CdI2-type nickel dioxide, sheet, 2-layer-thick film by PBE+D3(BJ) => average nearest-neighbor distance 1.880 Å, z_max − z_min of the atomic positions 6.349 Å, average interlayer spacing 4.455 Å
P1 Sn1 Sr1, (001) film, approximately 9 Å thick, indexed in the ordered unit cell, with Pb on the outermost Sn sites by GGA-PBEsol => average nearest-neighbor distance 2.686 Å, z_max − z_min of the atomic positions 8.094 Å, distance from a substituted site to the nearest host atom in the film 2.523 Å
MnCo2 in P-3m1, (0001) surface, 11.9 Å film by GGA-PBEsol (remark: doubtful) => average nearest-neighbor distance 2.374 Å, film thickness measured between the outermost atomic centers 9.754 Å, shortest interatomic distance 2.357 Å
Mo1 Te4 W1 in No. 8, sheet, 2-layer-thick film by PBE+D3(BJ) => average nearest-neighbor distance 2.714 Å, z_max − z_min of the atomic positions 10.50 Å, average interlayer spacing 6.870 Å
C40 tantalum disilicide(0001) surface, d_slab = 8.8 Å by GGA-PBE => average nearest-neighbor distance 2.594 Å, film thickness measured between the outermost atomic centers 6.765 Å, shortest interatomic distance 2.543 Å
Co1 Ge2 Pd1(100) surface in No. 31, d_slab = 6.8 Å by GGA-PBEsol => average nearest-neighbor distance 2.329 Å, film thickness measured between the outermost atomic centers 5.215 Å, shortest interatomic distance 2.267 Å
BaFe2S3 in Cmcm, (110) surface, 6.8 Å film by GGA-PBE (remark: doubtful) => average nearest-neighbor distance 2.323 Å, film thickness measured between the outermost atomic centers 5.456 Å, shortest interatomic distance 2.150 Å
As5 Ga2 In3(010) surface in No. 8, d_slab = 6.4 Å by GGA-PBE => average nearest-neighbor distance 2.543 Å, film thickness measured between the outermost atomic centers 4.840 Å, shortest interatomic distance 2.456 Å